First-principles data

Task: estimate the DFT-r2SCAN result for Sn₂NiBa (R-3m).
Answer: formation energy from the elements -0.49 eV atom⁻¹